revTPSS run on Mo2IrRh [P4/mmm, #123] (remark: doubtful: it includes the strain energy of another functional's geometry) finished: energy of mixing from MoIr and MoRh in the P4/mmm structure = -5.223 meV/atom